{"compound": "chlorinated (-111) face of monoclinic-phase HfO2 with 2.3 singly coordinated and 6.9 bridging Cl ligands per nm²", "system": "reaction Cl* + MoF6 → F* + MoF5Cl, 1.31 nm² periodic slab model", "method": "rev-vdW-DF2//r2SCAN+rVV10", "remark": "r2SCAN+rVV10 missed its lab check on barriers; includes the strain of a crowded layer; the saddle covers only part of the step", "activation barrier (from the adsorbed state) [eV]": 0.94, "transition-state energy (relative to the separated reactants) [eV]": 0.69}
{"compound": "clean TiN(100)", "system": "reaction [C5H9O2]* + Mo(CO)6 → [C5H9O2]Mo(CO)5* + CO at a full inhibitor layer of pivalic acid (bound by tBuCOOH → C5H9O2* + ½ H2; 3.9 per nm²), 1.78 nm² periodic slab model", "method": "optB88-vdW//r2SCAN+rVV10", "remark": "not checked against measurements; from a constrained structure, not a true saddle; its electronic state is in doubt; the reference layer relaxed to a lower form", "activation barrier (from the adsorbed state) [eV]": 5.69}
{"compound": "Si0.5Ge0.5(100)-(2×1), with one H on each dimer atom", "system": "reaction Ge-H* + RuCp2 → Ge-Ru(C5H5)* + CpH (RuCp2 = bis(cyclopentadienyl)ruthenium), 1.22 nm² cell", "method": "r2SCAN+rVV10", "remark": "this method missed its lab check on barriers; one random arrangement of the alloy", "activation barrier (from the adsorbed state) [eV]": 1.84, "transition-state energy (relative to the separated reactants) [eV]": 1.26}
{"compound": "pristine W(110)", "system": "reaction C8H18O3P* + H2 → OctPO3H2 + H* at a full inhibitor layer of octylphosphonic acid (bound by OctPO3H2 → PC8H18O3* + ½ H2; 5.4 per nm²), 1.48 nm² periodic slab model", "method": "rev-vdW-DF2//r2SCAN+rVV10", "remark": "r2SCAN+rVV10 missed its lab check on layers' densities and losses", "activation barrier (from the adsorbed state) [eV]": 1.07, "transition-state energy (relative to the separated reactants) [eV]": 0.97, "reaction energy (from the separated reactants to the adsorbed products) [eV]": 0.93, "reaction energy (from the separated reactants to the separated products) [eV]": 2.56, "desorption energy of the gaseous product [eV]": 1.63}
{"compound": "Si(100)-(2×1), with one Cl on each dimer atom", "system": "reaction Cl* + MoOCl4 → MoOCl5* (bound by one of its O in the place of that Cl), 1.18 nm² cell", "method": "rev-vdW-DF2//r2SCAN+rVV10", "remark": "r2SCAN+rVV10 missed its lab check on barriers", "activation barrier (from the adsorbed state) [eV]": 0.95, "transition-state energy (relative to the separated reactants) [eV]": 0.55}
{"compound": "bare c-TaN(100) (distorted)", "system": "reaction MoO2Br2 → MoO2Br* + Br*, 1.54 nm² periodic slab model", "method": "RPBE//r2SCAN+rVV10", "remark": "r2SCAN+rVV10 missed its lab check on barriers; a structure isn't fully relaxed; its electronic state is in doubt; other bonds change too; the ideal slab's distortion is peculiar to this cell", "activation barrier (from the adsorbed state) [eV]": 0.35, "transition-state energy (relative to the separated reactants) [eV]": -3.63}
{"compound": "pristine Ru(0001)", "system": "reaction C6H9* + H2O → BuCCH + OH* at a full inhibitor layer of 1-hexyne (bound by BuCCH → C6H9* + ½ H2; 6.3 per nm²), 1.57 nm² periodic slab model", "method": "optB88-vdW//r2SCAN+rVV10", "remark": "r2SCAN+rVV10 missed its lab check on layers' densities and losses; a higher saddle may lie on the way; a lower path may exist", "activation barrier (from the adsorbed state) [eV]": 1.50, "transition-state energy (relative to the separated reactants) [eV]": 1.33}
{"compound": "methylated amorphous SiO2 (a model of SiOCH), with 2.8 Si-CH3 and 1.4 OH per nm², carrying the product of O-H* + Mo(NMe2)4 → O-Mo(NMe2)3* + HNMe2", "system": "reaction Mo(NMe2)3* + H2 → MoH(NMe2)2* + HNMe2, 1.45 nm² periodic slab model", "method": "HSE06-D3(BJ)//r2SCAN+rVV10", "remark": "not checked against measurements; a bond of the adsorbed molecule is much longer than in the gas; one patch of a glass that a learned potential made; the reference surface isn't in its lowest form; the reference surface relaxed to a lower form; the slab may have a lower form", "activation barrier (from the adsorbed state) [eV]": 1.03}